PBEsol run on calcium silver germanide (Ca₄Ag₃Ge) [R3̄m, No. 166], Ge_{Ca}[0] (8-fold site), 32-atom supercell, elemental reference states finished: formation energy = 1.15 eV
PBEsol run on hafnium zirconium cobalt silicide (HfZrCoSi₂) [C2/m, No. 12], (010) facet, 7.7-Å-thick slab finished: work function = 4.31 eV
vdW-DF3-opt1 run on Hf₂Zr₄FeSn₂ intermetallic [Amm2, No. 38] finished: density of states within about 0.4 eV of the Fermi level = 0.992 states/eV per atom
HSE06 run on Zr3AlC2 MAX phase [P63/mmc], Au substituting for Zr (6-fold site), 1 in 24 finished: density of states within about 0.4 eV of the Fermi level = 0.270 states/eV per atom
HISS run on BeCdSSe [P3m1], (11-20) surface, 5.7 Å film (remark: doubtful: it includes the strain energy of another functional's geometry) finished: surface energy = 0.13 J/m²
LDA run on AgBSe₂, Al_{B} in a sheet, 1 out of 8 (remark: doubtful) finished: ionization energy = 5.56 eV
r2SCAN run on aluminum titanium tantalum oxide (AlTiTaO₆) [P4₂nm, No. 102], Ta_{Al}[0], calculated in a cell of 36 atoms finished: mean outward shift of the defect site's first shell of neighbours = 0.043 Å, largest shift of a host atom = 0.197 Å
optB88-vdW run on barium silicide (Ba₂Si) [Pnma, No. 62], (001) facet, 10.0-Å-thick slab finished: ionization energy = 2.15 eV
PBEsol run on CoCu8 [I4/mmm] finished: density = 9.319 g/cm³, mean distance to the nearest neighbour = 2.496 Å, lattice constant a = 7.529 Å, lattice constant c = 3.566 Å, mean distance from Cu to its 12 nearest neighbours = 2.515 Å
HSE06 run on CsNa₂Bi intermetallic [Fm3̄m, No. 225], (110) facet, 11.5-Å-thick slab finished: electron affinity = 2.03 eV
B1WC run on InClBr2 [P1] finished: calculated widest gap near the Fermi level = 3.880 eV, calculated gap between filled and empty levels = 3.880 eV
r²SCAN+D3(BJ)-ATM run on gallium aluminum nitride (Ga₂Al₃N₅) [C2/m, No. 12], (010) facet, 8.2-Å-thick slab finished: ionization energy = 4.94 eV
PBEsol run on zirconium aluminum silicide (ZrAl₂Si) [I4/mmm, No. 139], (100) facet, 5.7-Å-thick slab finished: calculated band gap = 0.00 eV
HISS run on Ag₄Zn₅Al intermetallic [P4/mmm, No. 123], (110) facet, 5.9-Å-thick slab (remark: doubtful: it includes the strain energy of another functional's geometry) finished: surface energy = 0.97 J/m²
PBEsol run on RuCo2Ni [P4/mmm] finished: bulk modulus = 241 GPa
PBEsol run on Co₃Ni₃In₂ intermetallic [Fmmm, No. 69] finished: volume = 12.5 Å³ per atom